DFT results

At the r2SCAN+rVV10 level, a Si atom (bonded to O and 3 C) of intact adsorbed SiMe3(OMe) on bare Si(100) in the p(2×2) buckled-dimer reconstruction (adsorption density 0.85 nm⁻²) (remark: at best metastable, as a reacted form is lower) shows a d_Si-O of 1.76 Å, a shortest Si-C bond distance of 1.85 Å, a max. Si-C bond distance of 1.86 Å and a z coordinate relative to the highest non-hydrogen atom of the slab without adsorbate of 2.9 Å.